DFT results

Sr₂₆SiO₂₇ in R3m was studied in r2SCAN meta-GGA, where its magnetic moment equals 0.00 μB per atom.

Within r2SCAN meta-GGA, the (10-10) surface of ZrPtGe in P-6m2 is found to have a surface energy of 1.27 J/m².